First-principles data

| Formula | Case | Functional | Remark | Core-level Hf 4f7/2 binding-energy shift (relative to the substrate's own line) [eV] |
|---|---|---|---|---|
| amorphous HfO2 with a surface fluorine density of 6.7 nm⁻² | surface Hf atom (bonded to 3 O and 4 F, and to N of the adsorbate; 2.6 Å below the adsorbate-free surface's top heavy atom) beside intact adsorbed SiMe2(NMe2)2, surface concentration Γ = 0.84 nm⁻² | HSE06 ΔSCF on r²SCAN+rVV10 geometries | its lab check passed, but had no case like this; one small patch, and a learned potential made the glass; the surface is metastable, as it has a lower form; less sure for a transition metal in a compound | 0.87 |